Computed values

HfFe4Pd [F-43m]
functional: TM
average DOS within approximately ±0.2 eV of the Fermi level: 0.848 states/eV per atom
spin polarization near the Fermi level: -30.53 %
highest spin moment of any atom: 2.196 μB

Zr₂MoPd [Fm3̄m, cubic]
functional: LDA
bulk modulus B_0: 176 GPa